Relaxed structures from a DFT study of Au on Ga's site at the Ga core of the Lomer edge dislocation in GaAs (F-43m)

They can include metastable forms and reference structures, such as a clean host or a free molecule. Learned potentials proposed many of the starting structures, and made any amorphous part.

The defect in the dipole's cell (As280AuGa279), relaxed in r2SCAN:
560
Lattice="19.9079 -20.1493 -2.0116 19.9108 20.1493 1.9971 0 0 16.0337" pbc="T T T"
Ga 19.95 -18.002 -0.008
As 22.043 -16.562 -0.009
As 18.074 -16.51 -0.008
Ga 24.433 -12.288 -0.015
Ga 20.436 -12.244 -0.012
Ga 16.544 -12.138 -0.009
Ga 12.632 -11.977 -0.007
As 26.51 -10.885 -0.012
As 22.453 -10.813 -0.013
As 10.616 -10.672 -0.007
As 14.637 -10.674 -0.01
As 18.526 -10.744 -0.013
Ga 8.609 -6.708 0.012
Ga 12.604 -6.683 0.003
Ga 16.472 -6.537 -0.017
Ga 20.36 -6.473 -0.008
Ga 24.373 -6.469 -0.009
Ga 28.465 -6.378 -0.011
Ga 32.58 -6.378 -0.012
As 10.598 -5.415 0.04
As 6.709 -5.251 0.014
As 14.473 -5.185 -0.025
As 18.347 -5.033 -0.007
As 22.313 -5.027 -0.008
As 26.353 -4.976 -0.01
As 34.692 -4.974 -0.013
As 30.523 -4.854 -0.011
Ga 5.543 -0.825 0
Ga 15.676 -0.814 0.001
Ga 1.54 -0.742 0
Ga 19.688 -0.741 -0.007
Ga 23.727 -0.699 -0.009
Ga 37.325 -0.697 -0.014
Ga 27.819 -0.622 -0.01
Ga 33.235 -0.62 -0.012
Ga 9.377 -1.208 0.051
Ga 11.801 -1.183 0.122
As 19.552 -19.403 1.997
Ga 18.292 -15.093 1.995
Ga 22.254 -15.137 1.996
As 20.325 -13.665 1.995
As 24.344 -13.734 1.995
As 16.477 -13.516 1.996
Ga 18.522 -9.35 1.992
Ga 22.454 -9.37 1.995
Ga 26.498 -9.396 1.994
Ga 30.523 -9.402 1.993
Ga 10.616 -9.336 2
Ga 14.632 -9.338 2.001
As 8.592 -8.043 2.012
As 12.629 -8.025 2.004
As 16.567 -7.918 1.988
As 20.469 -7.899 1.996
As 24.462 -7.93 1.995
As 28.509 -7.876 1.994
Ga 10.603 -4.04 2.011
Ga 6.826 -3.875 2.007
Ga 14.383 -3.857 2.002
Ga 18.155 -3.622 1.998
Ga 22.126 -3.595 1.996
Ga 26.218 -3.52 1.994
Ga 34.829 -3.519 1.992
Ga 30.524 -3.361 1.993
As 8.774 -2.529 2.015
As 12.426 -2.525 2.044
As 5.112 -2.217 2.004
As 16.107 -2.209 2.001
As 20.044 -2.147 1.997
As 24.056 -2.118 1.996
As 36.99 -2.116 1.991
As 28.222 -2.024 1.994
As 32.827 -2.023 1.992
Ga 8.177 1.914 2.005
Ga 13.056 1.929 2.005
Ga 4.052 2.099 2.004
Ga 17.18 2.103 1.998
Ga 21.19 2.144 1.996
Ga 25.13 2.204 1.995
Ga 35.925 2.207 1.99
Ga 28.794 2.68 1.993
Ga 32.261 2.681 1.992
As 10.617 3.11 2.001
As 6.238 3.471 2.003
As 14.999 3.481 2.002
As 19.099 3.586 1.998
As 23.068 3.633 1.995
As 26.771 3.93 1.994
As 34.283 3.933 1.992
As 30.527 4.277 1.993
Ga 8.601 7.717 1.998
Ga 12.634 7.721 2
Ga 16.713 7.872 1.999
Ga 20.701 7.898 1.997
Ga 24.595 8.003 1.993
Ga 28.512 8.17 1.993
As 10.616 9.244 2
As 14.63 9.268 2
As 18.691 9.34 1.999
As 22.608 9.392 1.995
As 26.501 9.466 1.991
Ga 24.626 13.567 2.002
Ga 16.763 13.681 1.998
Ga 20.769 13.672 1.997
As 18.821 15.123 1.997
As 22.782 15.108 1.997
Ga 19.949 -18.001 4.001
As 22.042 -16.561 4.001
As 18.074 -16.508 4.001
Ga 24.434 -12.288 4.005
Ga 20.436 -12.243 4.002
Ga 16.55 -12.144 4.003
Ga 12.634 -11.98 4.004
As 26.511 -10.885 4
As 22.454 -10.814 4.002
As 10.617 -10.678 4.005
As 14.644 -10.684 4.003
As 18.526 -10.742 4.003
Ga 8.621 -6.69 4.006
Ga 12.597 -6.678 4.003
Ga 16.493 -6.562 4.002
Ga 20.365 -6.475 4
Ga 24.375 -6.469 3.999
Ga 28.466 -6.378 3.998
Ga 32.58 -6.378 3.997
As 10.603 -5.38 4.005
As 6.715 -5.239 4.006
As 14.499 -5.224 4.003
As 18.351 -5.037 4.001
As 22.315 -5.027 4
As 26.354 -4.975 3.998
As 34.692 -4.975 3.997
As 30.523 -4.854 3.997
Ga 9.384 -1.238 4.005
Ga 11.817 -1.226 4.005
Ga 5.545 -0.823 4.007
Ga 15.671 -0.815 4.002
Ga 1.537 -0.742 4.008
Ga 19.687 -0.741 4.001
Ga 23.726 -0.699 4
Ga 37.322 -0.697 3.995
Ga 27.818 -0.621 3.998
Ga 33.233 -0.62 3.997
As 7.739 0.529 4.007
As 13.473 0.536 4.003
As 3.672 0.696 4.008
As 17.551 0.698 4.001
As 21.584 0.744 4
As 25.622 0.816 4
As 35.429 0.82 3.995
As 29.283 1.343 3.998
As 31.771 1.345 3.997
Ga 10.616 4.635 4.005
Ga 6.4 4.916 4.006
Ga 14.835 4.922 4.003
Ga 18.884 5.009 4.001
Ga 22.849 5.049 3.999
Ga 26.681 5.304 3.998
Ga 34.374 5.307 3.995
Ga 30.528 5.577 3.996
As 8.581 6.215 4.005
As 12.651 6.217 4.004
As 16.799 6.42 4.003
As 20.813 6.475 4
As 24.663 6.624 3.996
As 28.517 6.835 3.997
As 32.537 6.838 3.995
Ga 14.64 10.758 4.003
Ga 18.686 10.785 4.003
Ga 22.602 10.78 4.002
Ga 26.501 10.796 4.004
As 16.676 12.222 4.003
As 20.668 12.249 4.002
As 24.553 12.201 4.004
As 12.628 12.275 4.004
Ga 22.974 16.521 4.001
Ga 19.009 16.553 4.002
As 21.089 18.001 4.001
As 19.555 -19.402 6.006
Ga 18.295 -15.094 6.008
Ga 22.262 -15.141 6.009
As 20.33 -13.669 6.008
As 24.356 -13.747 6.01
As 16.48 -13.517 6.01
Ga 22.452 -9.366 6.005
Ga 26.498 -9.395 6.004
Ga 30.524 -9.402 6.002
Ga 10.616 -9.336 6.009
Ga 14.631 -9.338 6.005
Ga 18.521 -9.349 6.012
As 8.592 -8.043 5.999
As 12.629 -8.025 6.003
As 16.567 -7.918 6.017
As 20.467 -7.897 6.006
As 24.462 -7.929 6.003
As 28.51 -7.876 6.002
Ga 10.603 -4.039 5.998
Ga 6.826 -3.875 6.004
Ga 14.383 -3.858 6.005
Ga 18.155 -3.622 6.004
Ga 22.126 -3.595 6.004
Ga 26.218 -3.52 6.002
Ga 34.829 -3.519 6.001
Ga 30.524 -3.361 6.002
As 8.774 -2.528 5.995
As 12.427 -2.524 5.965
As 5.112 -2.216 6.011
As 16.107 -2.209 6.003
As 20.045 -2.146 6.005
As 24.056 -2.118 6.004
As 36.99 -2.116 5.999
As 28.222 -2.024 6.002
As 32.827 -2.022 6.001
Ga 8.177 1.914 6.008
Ga 13.056 1.929 6.001
Ga 4.052 2.1 6.012
Ga 17.18 2.104 6.004
Ga 21.191 2.146 6.004
Ga 25.13 2.205 6.004
Ga 35.925 2.208 5.999
Ga 28.794 2.681 6.003
Ga 32.261 2.683 6.001
As 10.617 3.11 6.009
As 6.238 3.471 6.009
As 14.999 3.481 6.004
As 19.099 3.587 6.005
As 23.069 3.635 6.005
As 26.771 3.931 6.003
As 34.283 3.935 6
As 30.527 4.279 6.002
Ga 8.601 7.716 6.012
Ga 12.633 7.721 6.008
Ga 16.712 7.872 6.006
Ga 20.698 7.895 6.005
Ga 24.587 7.993 6.004
Ga 28.512 8.166 6.002
As 10.616 9.244 6.009
As 14.63 9.268 6.007
As 18.689 9.34 6.006
As 22.605 9.386 6.004
As 26.494 9.45 6.003
Ga 24.632 13.574 6.004
Ga 16.762 13.681 6.008
Ga 20.769 13.672 6.007
As 18.82 15.122 6.006
As 22.781 15.109 6.005
Ga 11.802 -1.185 7.888
Ga 19.961 -18.003 8.011
As 22.058 -16.57 8.012
As 18.082 -16.513 8.011
Ga 24.433 -12.286 8.01
Ga 20.436 -12.242 8.012
Ga 16.544 -12.138 8.014
Ga 12.632 -11.976 8.014
As 26.512 -10.885 8.008
As 22.454 -10.812 8.009
As 10.616 -10.672 8.016
As 14.637 -10.674 8.016
As 18.526 -10.743 8.017
Ga 8.609 -6.707 7.999
Ga 12.604 -6.683 8.004
Ga 16.472 -6.538 8.022
Ga 20.36 -6.472 8.009
Ga 24.373 -6.468 8.007
Ga 28.466 -6.378 8.006
Ga 32.581 -6.378 8.006
As 10.598 -5.414 7.971
As 6.709 -5.251 7.997
As 14.474 -5.186 8.031
As 18.346 -5.032 8.01
As 22.313 -5.026 8.008
As 26.354 -4.975 8.006
As 34.692 -4.974 8.005
As 30.524 -4.854 8.006
Ga 9.377 -1.208 7.96
Ga 5.543 -0.825 8.015
Ga 15.676 -0.814 8.003
Ga 1.539 -0.741 8.016
Ga 19.688 -0.74 8.009
Ga 23.727 -0.699 8.008
Ga 37.325 -0.697 8.003
Ga 27.819 -0.621 8.007
Ga 33.235 -0.62 8.005
As 7.727 0.542 8.015
As 13.487 0.538 7.994
As 3.674 0.697 8.017
As 17.554 0.701 8.007
As 21.586 0.744 8.008
As 25.623 0.816 8.008
As 35.431 0.82 8.003
As 29.285 1.343 8.006
As 31.772 1.345 8.005
Ga 10.628 4.631 8.017
Ga 6.417 4.895 8.027
Ga 14.838 4.92 8.01
Ga 18.887 5.01 8.009
Ga 22.851 5.049 8.011
Ga 26.682 5.304 8.008
Ga 34.376 5.307 8.006
Ga 30.53 5.577 8.007
As 8.588 6.21 8.017
As 12.656 6.218 8.011
As 16.801 6.419 8.008
As 20.816 6.476 8.009
As 24.665 6.624 8.011
As 28.519 6.835 8.008
As 32.539 6.838 8.007
Ga 14.64 10.756 8.013
Ga 18.685 10.782 8.012
Ga 22.601 10.779 8.007
Ga 26.5 10.796 8.003
As 16.676 12.22 8.012
As 20.667 12.248 8.01
As 24.552 12.201 8.003
As 12.629 12.275 8.013
Ga 22.975 16.522 8.01
Ga 19.009 16.554 8.011
As 21.089 18.001 8.01
As 8.762 -2.572 9.922
As 12.307 -2.462 9.863
As 19.581 -19.407 10.014
Ga 18.295 -15.094 10.014
Ga 22.263 -15.141 10.013
As 20.331 -13.671 10.014
As 24.355 -13.743 10.012
As 16.479 -13.518 10.016
Ga 22.449 -9.364 10.013
Ga 26.498 -9.394 10.011
Ga 30.524 -9.402 10.01
Ga 10.615 -9.327 10.019
Ga 14.62 -9.324 10.019
Ga 18.515 -9.342 10.02
As 8.602 -8.017 10.023
As 12.619 -8.005 10.022
As 16.559 -7.907 10.026
As 20.464 -7.894 10.014
As 24.46 -7.928 10.012
As 28.509 -7.875 10.01
Ga 10.59 -4.078 9.956
Ga 6.799 -3.897 9.999
Ga 14.312 -3.77 10.02
Ga 18.144 -3.618 10.011
Ga 22.123 -3.594 10.011
Ga 26.218 -3.52 10.01
Ga 34.831 -3.519 10.009
Ga 30.524 -3.36 10.01
As 5.115 -2.214 10.022
As 16.102 -2.195 10.013
As 20.041 -2.147 10.012
As 24.056 -2.119 10.012
As 36.994 -2.116 10.008
As 28.222 -2.025 10.01
As 32.83 -2.022 10.009
Ga 8.242 1.884 10.036
Ga 13.095 1.878 10.03
Ga 4.077 2.095 10.024
Ga 17.187 2.104 10.014
Ga 21.196 2.143 10.014
Ga 25.133 2.203 10.013
Ga 35.931 2.207 10.008
Ga 28.798 2.679 10.012
Ga 32.265 2.682 10.009
As 10.647 3.1 10.016
As 6.275 3.439 10.032
As 15.003 3.476 10.007
As 19.105 3.587 10.011
As 23.072 3.634 10.014
As 26.774 3.93 10.012
As 34.288 3.933 10.009
As 30.53 4.277 10.011
Ga 8.603 7.716 10.02
Ga 12.635 7.717 10.018
Ga 16.711 7.865 10.016
Ga 20.701 7.896 10.015
Ga 24.595 8.003 10.015
Ga 28.512 8.17 10.012
As 10.618 9.243 10.018
As 14.631 9.266 10.016
As 18.688 9.336 10.016
As 22.608 9.391 10.014
As 26.501 9.466 10.016
Ga 24.625 13.566 10.005
Ga 16.763 13.681 10.016
Ga 20.769 13.671 10.014
As 18.821 15.122 10.015
As 22.781 15.108 10.013
Ga 19.961 -18.003 12.017
As 22.059 -16.571 12.014
As 18.082 -16.513 12.017
Ga 24.433 -12.286 12.014
Ga 20.436 -12.243 12.017
Ga 16.544 -12.138 12.019
Ga 12.631 -11.977 12.02
As 26.512 -10.885 12.015
As 22.453 -10.812 12.016
As 10.615 -10.672 12.021
As 14.636 -10.675 12.019
As 18.526 -10.745 12.018
Ga 8.639 -6.665 12.022
Ga 12.587 -6.65 12.02
Ga 16.455 -6.513 12.019
Ga 20.355 -6.468 12.017
Ga 24.371 -6.466 12.015
Ga 28.465 -6.378 12.014
Ga 32.58 -6.378 12.013
As 10.609 -5.328 12.021
As 6.719 -5.231 12.022
As 14.454 -5.151 12.02
As 18.341 -5.025 12.018
As 22.309 -5.024 12.017
As 26.352 -4.975 12.015
As 34.693 -4.975 12.013
As 30.523 -4.854 12.014
Ga 9.427 -1.577 12.023
Au 11.943 -1.308 12.022
Ga 5.642 -0.838 12.024
Ga 15.746 -0.798 12.019
Ga 1.575 -0.744 12.025
Ga 19.717 -0.738 12.018
Ga 23.738 -0.699 12.016
Ga 37.339 -0.697 12.012
Ga 27.824 -0.622 12.015
Ga 33.24 -0.62 12.013
As 7.946 0.431 12.024
As 13.62 0.54 12.02
As 3.743 0.678 12.024
As 17.612 0.711 12.018
As 21.608 0.745 12.018
As 25.632 0.816 12.017
As 35.442 0.818 12.011
As 29.29 1.34 12.015
As 31.778 1.345 12.014
Ga 10.627 4.625 12.021
Ga 6.414 4.902 12.023
Ga 14.836 4.905 12.02
Ga 18.887 5.006 12.018
Ga 22.851 5.049 12.018
Ga 26.682 5.303 12.016
Ga 34.376 5.307 12.014
Ga 30.529 5.577 12.014
As 8.589 6.21 12.022
As 12.656 6.212 12.021
As 16.797 6.411 12.02
As 20.815 6.474 12.018
As 24.665 6.625 12.017
As 28.518 6.835 12.016
As 32.538 6.837 12.014
Ga 14.641 10.755 12.02
Ga 18.686 10.781 12.019
Ga 22.606 10.783 12.018
Ga 26.512 10.813 12.02
As 16.677 12.22 12.02
As 20.669 12.248 12.018
As 24.558 12.209 12.016
As 12.629 12.274 12.021
Ga 22.976 16.521 12.019
Ga 19.012 16.554 12.02
As 21.094 18.003 12.018
As 19.555 -19.403 14.022
Ga 18.295 -15.095 14.021
Ga 22.262 -15.143 14.017
As 20.331 -13.672 14.019
As 24.356 -13.747 14.014
As 16.479 -13.518 14.022
Ga 22.449 -9.364 14.019
Ga 26.497 -9.394 14.018
Ga 30.523 -9.402 14.018
Ga 10.615 -9.327 14.024
Ga 14.62 -9.324 14.02
Ga 18.514 -9.342 14.017
As 8.602 -8.017 14.022
As 12.619 -8.005 14.019
As 16.559 -7.907 14.013
As 20.464 -7.894 14.02
As 24.46 -7.928 14.019
As 28.509 -7.875 14.018
Ga 6.799 -3.897 14.045
Ga 14.309 -3.768 14.019
Ga 18.143 -3.619 14.025
Ga 22.122 -3.594 14.022
Ga 26.217 -3.52 14.02
Ga 34.831 -3.519 14.017
Ga 30.524 -3.361 14.018
As 5.114 -2.214 14.025
As 16.101 -2.195 14.025
As 20.04 -2.148 14.023
As 24.055 -2.119 14.021
As 36.994 -2.116 14.015
As 28.222 -2.025 14.019
As 32.829 -2.022 14.017
Ga 8.241 1.884 14.011
Ga 13.095 1.878 14.01
Ga 4.077 2.095 14.025
Ga 17.187 2.103 14.022
Ga 21.196 2.144 14.022
Ga 25.133 2.203 14.021
Ga 35.93 2.207 14.015
Ga 28.797 2.679 14.018
Ga 32.265 2.682 14.018
As 10.647 3.1 14.027
As 6.275 3.439 14.014
As 15.003 3.475 14.033
As 19.105 3.587 14.026
As 23.072 3.635 14.023
As 26.774 3.93 14.019
As 34.287 3.933 14.017
As 30.53 4.277 14.018
Ga 8.603 7.716 14.025
Ga 12.635 7.718 14.024
Ga 16.711 7.865 14.023
Ga 20.701 7.896 14.022
Ga 24.594 8.002 14.02
Ga 28.512 8.17 14.019
As 10.617 9.243 14.025
As 14.631 9.266 14.024
As 18.689 9.336 14.023
As 22.608 9.39 14.021
As 26.501 9.464 14.02
Ga 24.636 13.577 14.02
Ga 16.763 13.68 14.024
Ga 20.77 13.67 14.022
As 18.822 15.122 14.023
As 22.782 15.108 14.022
Ga 10.589 -4.081 14.088
As 8.762 -2.573 14.122
As 12.304 -2.461 14.181
As 7.726 0.542 16.032
As 13.487 0.538 16.045
As 3.674 0.697 16.032
As 17.554 0.7 16.028
As 21.585 0.743 16.026
As 25.623 0.815 16.025
As 35.431 0.819 16.019
As 29.285 1.342 16.023
As 31.772 1.344 16.022
Ga 10.628 4.631 16.026
Ga 6.416 4.895 16.02
Ga 14.839 4.921 16.029
Ga 18.887 5.01 16.028
Ga 22.851 5.05 16.026
Ga 26.682 5.303 16.023
Ga 34.375 5.307 16.021
Ga 30.529 5.577 16.022
As 8.588 6.21 16.028
As 12.656 6.218 16.031
As 16.802 6.419 16.031
As 20.816 6.476 16.027
As 24.666 6.626 16.024
As 28.518 6.835 16.023
As 32.538 6.837 16.021
Ga 14.641 10.756 16.028
Ga 18.686 10.782 16.027
Ga 22.606 10.784 16.024
Ga 26.512 10.813 16.021
As 16.677 12.22 16.028
As 20.669 12.248 16.026
As 24.558 12.21 16.024
As 12.629 12.275 16.029
Ga 22.976 16.52 16.025
Ga 19.012 16.554 16.026
As 21.094 18.003 16.025
